Computed values

anatase TiO2 in I41/amd, Ni on Ti's site, in the growth that favours it most, with chemical potentials relative to the elements of -1.38 eV for Ni and -7.8 eV for Ti
functional: r2SCAN with HSE06 band edges
remark: the defect may not keep this charge in a larger cell; not checked against measurements
formation energy with Fermi level at valence band top (charge +4): -0.23 eV

substitutional F at the O site in low-density amorphous InGaZnO4 (ρ = 5.24 g/cm³)
functional: HSE06 (relaxed in HSE06)
remark: a learned potential made the glass; not checked against measurements; some of its traps are shallow in r2SCAN, and may ionise in a larger cell
standard deviation over sites of the transition level (+1/-1): 0.18 eV

the reaction SiHOCH(CH2N(CH3)2)(CH3)* → dmap* + SiH* on Ni/Si-terminated NiSi(010) (axes b < a < c), dmap: 1-dimethylamino-2-propoxide
functional: r2SCAN+rVV10//rev-vdW-DF2
remark: not checked against measurements
reaction energy (each species adsorbed separately): -0.50 eV

borophosphosilicate glass with three B and two P to 14 Si (modelled as Si28B6P4O75), reaction B-O + NH3 → B-NH2 + H-O of one molecule with one B-O bond, at one 1.35 Å bond picked as typical, with the attacked B bonded to 3 O, and the leaving O to 1 B and 1 Si at an angle of 149° to the bond
functional: r2SCAN on r2SCAN+rVV10 geometries
remark: barely checked against measurements; the glass is a bond-switching model; other bonds change too; probably about 0.2 eV too low, to judge by coupled cluster on molecules; includes the molecule's move from another atom, where it may react more easily
activation barrier (from the molecule's lowest state beside the bond): 1.76 eV

Hf–N bond scission by HF(aq) in the Hf(OH)3-NHHf(OH)3 cluster model of an oxidized Hf nitride surface, 3 additional explicit waters, etchant concentration 1 mol/L, via initial coordination of the entering group to the metal
functional: r2SCAN-D4/SMD//B3LYP-D4
remark: this method missed its lab check; rough, as its top isn't a saddle; the metal has fewer neighbors than in many solids, so may react far more easily than its film; the metal may hold too few waters; ωB97M-V's barriers on metals are below measured ones; forms with a further bridge, which can be much lower, were left out
Gibbs energy barrier at 25 °C (largest rise from the reactants or any minimum reached first): 43.6 kJ/mol
log10 of the Eyring rate per bond in s⁻¹ (25 °C, 1 mol/L of etchant): 5.2

Al in Fm-3m, N-S pair (interstitial N and S off-centre on a vacant Al site), 108-site supercell
functional: RPBE on rescaled r2SCAN geometries
remark: not checked against measurements; takes r2SCAN's k-mesh correction, which is too large for this functional; may include binding to the vacancy beside S
binding energy (of the most stable configuration found, positive if they attract): 0.386 eV

Fe_Mo in free-standing monolayer 2H-MoTe2
functional: rev-vdW-DF2
remark: its spin or shape changed in this method; such values missed their lab check
transition level above valence band (+2/+1): -0.48 eV
transition level below conduction band (+2/+1): 1.59 eV
transition level relative to the vacuum level (+2/+1): -5.56 eV
transition level above valence band (+1/0): 0.24 eV
transition level below conduction band (+1/0): 0.87 eV
transition level relative to the vacuum level (+1/0): -4.84 eV

Li2MgIn in Fm-3m, structure optimized with r2SCAN
functional: LAK
ballistic conductance per area (across the (001) plane): 0.619 ×10¹⁵ S/m²
ballistic conductance per area (across the (110) plane): 0.642 ×10¹⁵ S/m²
ballistic conductance per area (across the (111) plane): 0.668 ×10¹⁵ S/m²